Calculated properties

the reaction Al(CH3CH(CH2)CH3)2(Me-amd)* → Al(CH3CH(CH2)CH3)2* + Me-amd* on Al/Cu-terminated η2-CuAl(001) (axes b < c < a) (Me-amd: N,N'-dimethylacetamidinate) was studied in harmonic transition-state theory on RPBE//rev-vdW-DF2 (remark: no saddle, as the path falls straight to the products), where its base-10 logarithm of the per-site reverse rate constant in s⁻¹ at 300 °C and unit coverages equals 5.8 and its log₁₀ of the surface reaction probability per collision from the gas phase at 300 °C equals -10.8.

Within harmonic transition-state theory on optB88-vdW//rev-vdW-DF2, decomposition of adsorbed W(C2H5)Br4 to adsorbed WBr4 and adsorbed C2H5 on the W(110) surface (remark: the same calculation in rev-vdW-DF2 missed its lab check on barriers; only an estimate, as no saddle converged; a reactant or product has no intact minimum) is found to have a base-10 logarithm of the per-site reverse rate constant in s⁻¹ at 300 °C and unit coverages of -1.0.

the surface step SiH2Cl2* → SiH2Cl* + Cl* on the Ni termination of δ-Ni2Si(100) (cell axes b < a < c) covered beforehand with 2.9 PF3 per nm² (1.05 nm² cell) was studied in harmonic transition-state theory on optB88-vdW//rev-vdW-DF2 (remark: the same calculation in rev-vdW-DF2 missed its lab check on clean surfaces' barriers; the layer rearranges into a higher form than its reference, and a lower one may exist; the barrier may be too low, as DFT didn't follow the whole path), where its base-10 logarithm of the per-site reverse rate constant in s⁻¹ at 300 °C and unit coverages equals 3.9 and its log10 γ (reaction probability per gas-phase collision with the surface, no blocking by the layer, 300 °C) equals 0.0.

Within harmonic transition-state theory on RPBE//rev-vdW-DF2, CH2C(CH2)NC(CH2)N* dissociation to CH2C(CH2)N* and CH2CN* on the mixed Ni/Si termination of NiSi(010) (b < a < c setting) (remark: the barrier may be too low, as DFT didn't follow the whole path) is found to have a base-10 logarithm of the per-site reverse rate constant in s⁻¹ at 300 °C and unit coverages of 4.4.

Within harmonic transition-state theory on RPBE//rev-vdW-DF2, the reaction Rh(Cp)* → Rh(cyclo[CCHCHCHCH])* + H* on Si-terminated MnP-type RhSi(011) (axes b < a < c) precovered with 15.2 Si per nm² (1.58 nm² cell) (remark: the surface itself rearranges; an adsorbed state may be short-lived) is found to have a base-10 logarithm of the per-site reverse rate constant in s⁻¹ at 300 °C and unit coverages of -3.4.

Within harmonic transition-state theory on RPBE//rev-vdW-DF2, the reaction HCOOH* → CHOH* + O* on Ru(0001) precovered with 1.9 (Cp) per nm² (1.59 nm² cell) (remark: an adsorbed state may be short-lived) is found to have a base-10 logarithm of the per-site reverse rate constant in s⁻¹ at 300 °C and unit coverages of 3.3.

Within harmonic transition-state theory on optB88-vdW//rev-vdW-DF2, the SiH2Cl–Cl bond-breaking step SiH2Cl2* → SiH2Cl* + Cl* on Si-terminated NbSi2(10-12) with 7.8 CH3 nm⁻² preadsorbed (1.53 nm² cell) (remark: the same calculation in rev-vdW-DF2 missed its lab check on clean surfaces' barriers; the surface itself rearranges; the layer rearranges into a higher form than its reference, and a lower one may exist; may include a further rebuilding of the surface) is found to have a base-10 logarithm of the per-site reverse rate constant in s⁻¹ at 300 °C and unit coverages of 1.5.

Al(C2H5)2* → Al(C2H5)* + C2H5* on D0₂₃ ZrAl3(110) (Al-terminated) was studied in harmonic transition-state theory on r²SCAN+rVV10//rev-vdW-DF2 (remark: the same calculation in rev-vdW-DF2 missed its lab check on barriers; no saddle, as the path falls straight to the products; a reactant or product has no intact minimum), where its base-10 logarithm of the per-site reverse rate constant in s⁻¹ at 300 °C and unit coverages equals 11.1.

the surface reaction BH3* → BH2* + H* over Rh(211) in the presence of 1.7 adsorbed acac groups per nm² (1.78 nm² cell, acac: acetylacetonate) was studied in harmonic transition-state theory on RPBE//rev-vdW-DF2 (remark: an adsorbed state may be short-lived), where its base-10 logarithm of the per-site reverse rate constant in s⁻¹ at 300 °C and unit coverages equals 8.0.

the dissociation of adsorbed N(CH3)2 into adsorbed CH3NCH2 and H on Co/Si-terminated CoSi(100) at a preadsorbed Si coverage of 12.8 nm⁻² (1.17 nm² cell) was studied in harmonic transition-state theory on rev-vdW-DF2 (remark: this method missed its lab check on clean surfaces' barriers; the surface itself rearranges; the barrier may be too high, as the path starts above the reactants' lowest state), where its base-10 logarithm of the per-site reverse rate constant in s⁻¹ at 300 °C and unit coverages equals 1.6.

Within harmonic transition-state theory on r²SCAN+rVV10//rev-vdW-DF2, SiH2Cl2(ads) → SiH2Cl(ads) + Cl(ads) on Si-terminated PtSi(011), axes b < a < c, at an Si precoverage of 15.8 nm⁻² (1.58 nm² cell) (remark: the same calculation in rev-vdW-DF2 missed its lab check on clean surfaces' barriers; the surface itself rearranges; the layer rearranges into a lower form than its reference; the search may have missed a lower arrangement of the layer) is found to have a base-10 logarithm of the per-site reverse rate constant in s⁻¹ at 300 °C and unit coverages of -2.7.

SiH2Cl2* → SiHCl2* + H* on Si-terminated C54-TiSi2(111) with 5.9 I/nm² preadsorbed (1.36 nm² cell) was studied in harmonic transition-state theory on r²SCAN+rVV10//rev-vdW-DF2 (remark: the same calculation in rev-vdW-DF2 missed its lab check on clean surfaces' barriers; the surface itself rearranges; an adsorbed state may be short-lived; the layer has a lower arrangement that the search missed; counts from the reactant's rearranged layer; the top may be too high, as its layer is in a higher form than the reactant's), where its base-10 logarithm of the per-site reverse rate constant in s⁻¹ at 300 °C and unit coverages equals 5.9.

the reaction Ni(EtCp)2* → Ni(cyclo[C(CHCH3)CHCHCHCH])(EtCp)* + H* on Ni(111) was studied in harmonic transition-state theory on optB88-vdW//rev-vdW-DF2 (remark: the same calculation in rev-vdW-DF2 missed its lab check on barriers; an adsorbate's ring lies on the surface, and has nearly left its metal), where its base-10 logarithm of the per-site reverse rate constant in s⁻¹ at 300 °C and unit coverages equals -4.4.

Within harmonic transition-state theory on RPBE//rev-vdW-DF2, the reaction ScCp2* + AlH3Cl* → ScHCp2* + AlH2Cl* on Al/Sc-terminated Al3Sc(111) (remark: an adsorbate's ring lies on the surface, and has nearly left its metal; only an estimate, as no saddle converged) is found to have a base-10 logarithm of the per-site reverse rate constant in s⁻¹ at 300 °C and unit coverages of 7.9.

the surface reaction Ni(cyclo[CCHCHCHCH])(NO)(ads) → Ni(NO)(ads) + cyclo[CCHCHCHCH](ads) on Ni2Al3(10-11) (Al termination) was studied in harmonic transition-state theory on r²SCAN+rVV10//rev-vdW-DF2 (remark: the same calculation in rev-vdW-DF2 missed its lab check on barriers; a ligand is bound by another atom than usual; the surface itself rearranges; a lower path, on which other bonds change too, may exist; a lower minimum than the products' lies just after the saddle; DFT didn't follow the whole path), where its base-10 logarithm of the per-site reverse rate constant in s⁻¹ at 300 °C and unit coverages equals -5.3.

the reaction N2O* → NO* + N* on Mo(110) precovered with 1.7 PhEt per nm² (1.75 nm² cell, PhEt: ethylbenzene) was studied in harmonic transition-state theory on RPBE//rev-vdW-DF2 (remark: the search may have missed a lower arrangement of the layer), where its base-10 logarithm of the per-site reverse rate constant in s⁻¹ at 300 °C and unit coverages equals -9.1 and its log10 γ (reaction probability per gas-phase collision with the surface, no blocking by the layer, 300 °C) equals 0.0.

Within harmonic transition-state theory on rev-vdW-DF2, CH3CHCH2(ads) → CH2CHCH2(ads) + H(ads) on Al/Cu-terminated θ-CuAl2(101) (remark: this method missed its lab check on barriers; the surface itself rearranges) is found to have a base-10 logarithm of the per-site reverse rate constant in s⁻¹ at 300 °C and unit coverages of 7.5.

Within harmonic transition-state theory on RPBE//rev-vdW-DF2, CHC* → C2* + H* on Si/Ti-terminated Ti5Si3(0001) (remark: the program warned about an electronic state; an adsorbed atom has sunk below the surface) is found to have a base-10 logarithm of the per-site reverse rate constant in s⁻¹ at 300 °C and unit coverages of -7.5.

the reaction Ir(C2H4)2(Cp)* → Ir(C2H4)(Cp)* + C2H4* on Ir(100) was studied in harmonic transition-state theory on optB88-vdW//rev-vdW-DF2 (remark: the same calculation in rev-vdW-DF2 missed its lab check on barriers; an adsorbate's ring lies on the surface, and has nearly left its metal), where its base-10 logarithm of the per-site reverse rate constant in s⁻¹ at 300 °C and unit coverages equals -26.9.